Computed values

BaAuO4 (P-1) was studied in DFT-r2SCAN (remark: doubtful), where its effective mass of electrons equals 1.74 m0.
MgPO3 (R-3) was studied in DFT (LDA), where its effective mass of electrons equals 0.92 m0.
Within optB88-vdW, Ba4SeSH4 (Cmmm) is found to have an effective mass of electrons of 0.47 m0.
Within DFT-PBEsol, Cs5CuO2Te (P4/mmm) is found to have an effective mass of electrons of 0.48 m0.
Within rSCAN, MgHfIrTl (F-43m) is found to have an effective mass of electrons of 1.02 m0.
P2SSe2 (R-3m) was studied in rVV10 (remark: doubtful: the gap is so narrow that the bands may be inverted), where its effective mass of electrons equals 0.12 m0.
Within DFT (LDA), ZnSiN2 (zinc silicon nitride) (R-3m) is found to have an effective mass of electrons of 0.43 m0.
Within WC, TiIrP (F-43m) is found to have an effective mass of electrons of 0.55 m0.